DFT results

| Compound | Space group | System | Theory | Result |
|---|---|---|---|---|
| Y$_{3}$TaN$_{4}$ | Cmmm | - | r²SCAN | formation energy -1.74 eV per atom |
| (013) o-Ni$_{4}$B$_{3}$ surface | - | nonmagnetic calculation | GGA-PBEsol | surface energy 2.39 J/m² |
| CaBe2Ge2-type PrNi$_{2}$As$_{2}$ | - | - | r²SCAN | density 8.10 g/cm³; energy above competing phases -5 meV/atom; states at Fermi level 0.35 per eV per atom |
| Be4TeS3 | Pmc21 | - | HSE | calculated band gap 3.70 eV |
| TiNi$_{2}$Rh | P4/mmm | neutral missing Ti atom | r²SCAN | change of the net moment by a vacancy 2.31 μB |
| Fr$_{5}$SbTe$_{4}$ | P1 | - | HSE | calculated least direct gap 1.92 eV; calculated band gap with spin-orbit coupling 1.55 eV |
| Mo6Os7Ir2N3 | Pmm2 | - | r²SCAN | bulk modulus 374 GPa |
| orthorhombic thallium iron oxide TlFeO3 | Pnma, no. 62 | - | r2SCAN+U | largest atomic moment 3.96 μB; magnetisation 0.00 T; lead of parallel spins over the best other order -189 meV per magnetic atom |